HISS gives an O vacancy with Mg in place of Hf beside it near the interface of monoclinic HfO2(001) on amorphous SiO2 (0.2 Å into the monoclinic HfO2 from interface 1) (remark: one site in one model; a metastable level in HSE06; the same calculation in HSE06 missed its lab check) an ε(-1/-2) − E$_{VBM}$ (monoclinic HfO$_2$) of 4.57 eV.